LDA gives ordered Zr0.5Ti0.5CoNi6 in I4/mmm, no. 139 a magnetocrystalline anisotropy (positive for an easy axis) of -0.055 meV/atom, a magnetocrystalline anisotropy per volume (positive for an easy axis) of -0.811 MJ/m³, an orbital moment of the most magnetic element of 0.132 μB, an energy of mixing from TiCoNi6 and ZrCoNi6 in the P4/mmm structure of 3.609 meV/atom, a Poisson's ratio (Hill average) of 0.321 and a longitudinal speed of sound in a polycrystal of 6.232 km/s.
PBEsol gives MnWPtNi in Pmmm, no. 47 (remark: doubtful) a magnetocrystalline anisotropy (positive for an easy axis) of 0.205 meV/atom and a magnetocrystalline anisotropy per volume (positive for an easy axis) of 2.546 MJ/m³.
rVV10 gives the (001) surface of Pt2Ni in I4/mmm (22.0 Å film) (remark: doubtful) a magnetocrystalline anisotropy (positive for an easy axis) of -0.246 meV/atom and a magnetocrystalline anisotropy per area of the film (positive for an easy axis) of -6.079 mJ/m².
rVV10 gives Mn3Fe2Ge3 in Fmmm a magnetocrystalline anisotropy (positive for an easy axis) of 0.006 meV/atom, a magnetocrystalline anisotropy per volume (positive for an easy axis) of 0.080 MJ/m³, an orbital moment of the most magnetic element of 0.018 μB, an energy of mixing from Mn5Ge3 and Fe5Ge3 in the Im-3m structure of -22.32 meV/atom, a Poisson's ratio (Hill average) of 0.282 and a longitudinal speed of sound in a polycrystal of 6.123 km/s.